{"compound": "Pt₂Ag₅", "space_group": "C2/m, No. 12", "method": "r2SCAN meta-GGA", "remark": "without LO-TO splitting", "ω_max(Γ) [cm-1]": 167}
{"compound": "KRbAu₂", "space_group": "P4/mmm, No. 123", "method": "PET-OMAD-S (machine-learned potential)", "remark": "without LO-TO splitting", "ω_max(Γ) [cm-1]": 131}
{"compound": "TiSnPtSe₆", "space_group": "P3m1, No. 156", "system": "+3.6% biaxial strain in the (0001) plane", "method": "r2SCAN+D3(BJ)", "remark": "without LO-TO splitting", "ω_max(Γ) [cm-1]": 254}
{"compound": "yttrium oxide sulfide (Y₂O₂S)", "space_group": "P3̄m1, No. 164", "system": "on the lattice of Bi2O2S", "method": "MACE-MPA-0 (machine-learned potential)", "remark": "without LO-TO splitting", "ω_max(Γ) [cm-1]": 391}